With r2SCAN meta-GGA, we obtain for Ca$_{3}$Y$_{5}$Ni$_{4}$Si$_{8}$ (Pm, no. 6) a ρ of 4.44 g/cm³, an atomisation energy per atom of 4.91 eV/atom and a DOS at E$_{F}$ of 0.32 per eV per atom.

Calculations on UOF (P4/nmm, no. 129) with r2SCAN meta-GGA yield a cell volume per atom of 15.6 Å^3/atom.

With r2SCAN meta-GGA, we obtain for PbHfF$_{6}$ (R$\bar{3}$m, no. 166) a magnetization M of 0.00 μB/atom.

With r2SCAN meta-GGA, we obtain for Hf$_{4}$Al$_{3}$ (P6/mmm, no. 191) a magnetization M of 0.00 μB/atom.